Compound; Space group; Functional; Remark; Result
Os3Pt on amorphous SiO2; -; r²SCAN with HSE06 band edges; "a learned potential made the glass; doubtful"; p-type Schottky barrier height 4.49 eV
tetragonal CuGaSe₂ (110) with a cubic PbTe (110) overlayer; -; r²SCAN+rVV10; -; "interface separation energy 0.447 J m-2; shortest film–substrate distance 2.68 Å; potential step due to the interface dipole -0.897 eV"
Pm-3m ThTe(110) on Pm-3n Mo3Si(110); -; r²SCAN+rVV10; -; "interface separation energy 3.15 J m-2; shortest film–substrate distance 2.75 Å; contact potential difference -1.32 eV"
hexagonal AuSn (0001)/cubic Xe (111) interface; -; r²SCAN+rVV10 with HSE06 band edges; this method failed a lab check: a barrier's change between two metals on one substrate; "n-type Schottky barrier height 3.24 eV; p-type Schottky barrier height 3.73 eV"
rhombohedral LaCuO₂ (011̄2) with a hexagonal NbN (101̄0) overlayer, lattice match 2; -; r²SCAN+rVV10; -; "shortest film–substrate distance 1.87 Å; potential step due to the interface dipole 1.03 eV"
rutile-type TiO₂ (101) with an Ir (111) overlayer; -; r²SCAN+rVV10 with HSE06 band edges; -; n-type Schottky barrier height 0.955 eV
fluorite CaF₂ (111) with a WC-type MoP (0001) overlayer; -; r²SCAN+rVV10; this method failed a lab check: work of separation; interface separation energy 0.752 J m-2
orthorhombic InVO₄ (001) with a monoclinic Ta₂Se₃ (101̄) overlayer; -; r²SCAN+rVV10; -; "shortest film–substrate distance 1.97 Å; potential step due to the interface dipole -0.529 eV"
fluorite-type HgF₂ (110) on top of tetragonal BaTiO₃ (110); -; r²SCAN+rVV10 with HSE06 band edges; -; "VBO (HgF₂ relative to BaTiO₃) -1.93 eV; CBO (HgF₂ relative to BaTiO₃) -2.73 eV"
cubic CdS (100) with a tetragonal BaCu₂O₂ (001) overlayer; -; r²SCAN+rVV10; -; "interface separation energy 1.36 J m-2; shortest film–substrate distance 2.09 Å; potential step due to the interface dipole -1.46 eV"
orthorhombic PbO (100) on top of SiO₂ (101) [P4₁2₁2]; -; r²SCAN+rVV10 with HSE06 band edges; -; "VBO (PbO relative to SiO₂) 3.37 eV; CBO (PbO relative to SiO₂) -1.29 eV"
tetragonal Cu₂CdGeSe₄ (001) with a hexagonal Mg (0001) overlayer; -; r²SCAN+rVV10; this method failed a lab check: work of separation; interface separation energy 1.05 J m-2
barium zirconium borate (BaZr(BO₃)₂); R3̄c; r²SCAN; -; magnetic moment per atom 0.0 μB per atom
orthorhombic ZnGeN₂ (100) on top of cubic HfO₂ (111), lattice match 2; -; r²SCAN+rVV10 with HSE06 band edges; -; "VBO (ZnGeN₂ relative to HfO₂) 1.60 eV; CBO (ZnGeN₂ relative to HfO₂) -0.565 eV"
TiSi2 on InAs(110); -; r²SCAN; -; interfacial energy γ 1.29 J m-2
rhombohedral NaYS₂ (101̄4) with a hexagonal Ru (101̄0) overlayer, lattice match 2; -; r²SCAN+rVV10; this method failed a lab check: work of separation; interface separation energy 1.72 J m-2
Pnma Ir2Si(010) on Fm-3m CsF(110); -; r²SCAN+rVV10; -; "shortest film–substrate distance 1.66 Å; potential step due to the interface dipole 2.21 eV"
orthorhombic RuSb₂ (010) on top of tetragonal MgF₂ (110); -; r²SCAN+rVV10 with HSE06 band edges; -; "VBO (RuSb₂ relative to MgF₂) 6.23 eV; CBO (RuSb₂ relative to MgF₂) -2.88 eV"
fcc Au (110)/tetragonal BaSe₃ (100) interface, lattice match 3; -; r²SCAN+rVV10 with HSE06 band edges; this method failed a lab check: a barrier's change between two metals on one substrate; "n-type Schottky barrier height 0.499 eV; p-type Schottky barrier height 1.36 eV"
fcc Cu (100)/monoclinic ScNbO₄ (110) interface, lattice match 2; -; r²SCAN+rVV10 with HSE06 band edges; this method failed a lab check: a barrier's change between two metals on one substrate; "n-type Schottky barrier height 1.14 eV; p-type Schottky barrier height 4.00 eV"
bilayer of ZrTeS; -; r²SCAN+rVV10; this method failed a lab check: work of separation; separation work 0.281 J m-2
P-3m1 MgBe2N2(0001) on F-43m GaAs(111)A, fit 3; -; r²SCAN+rVV10 with HSE06 band edges; -; "VBO (MgBe₂N₂ relative to GaAs) -2.07 eV; CBO (MgBe₂N₂ relative to GaAs) 2.05 eV"
HfCuGeAs; P4/nmm; r²SCAN; -; "shear modulus 75 GPa; E 188 GPa"
defect chalcopyrite ZnAl₂Te₄ (100) on top of zinc-blende ZnTe (100); -; r²SCAN+rVV10 with HSE06 band edges; -; "VBO (ZnAl₂Te₄ relative to ZnTe) -0.269 eV; CBO (ZnAl₂Te₄ relative to ZnTe) -0.107 eV"
cubic HoTe (100)/trigonal B₂O₃ (011̄1) interface; -; r²SCAN+rVV10 with HSE06 band edges; "this method failed a lab check: a barrier's change between two metals on one substrate; 4f levels left out"; "n-type Schottky barrier height 1.59 eV; p-type Schottky barrier height 6.93 eV"
tetragonal LuPO₄ (110) with a bcc Ta (110) overlayer; -; r²SCAN+rVV10; -; "shortest film–substrate distance 2.15 Å; potential step due to the interface dipole 1.32 eV"
a-HfO₂ covered by CdZr; -; r²SCAN; "a learned potential made the glass; this method failed a lab check: effective work function on HfO₂"; effective work function 3.57 eV
Hf₈N₅; P4̄m2; r²SCAN; the crystal is unstable; exothermicity of the reaction with Mg(s) 0.07 eV per Mg atom
P63/mmc V2AlC(0001) on P-6m2 NbN(10-10); -; r²SCAN+rVV10; -; "interface separation energy 4.88 J m-2; shortest film–substrate distance 1.91 Å; contact potential difference -0.718 eV"
tetragonal RbAlF₄ (001) with a trigonal Ti₃O (101̄1) overlayer; -; r²SCAN+rVV10; -; "shortest film–substrate distance 1.88 Å; potential step due to the interface dipole 4.11 eV"
orthorhombic GeF₂ (011) with a cubic GaSb (110) overlayer; -; r²SCAN+rVV10; -; "interface separation energy 0.232 J m-2; shortest film–substrate distance 2.02 Å; potential step due to the interface dipole -0.0441 eV"
Mo₂N (100) with a CuZn (110) overlayer; -; r²SCAN+rVV10; -; "work of interfacial separation per unit area 2.78 J m-2; interfacial spacing d 2.28 Å"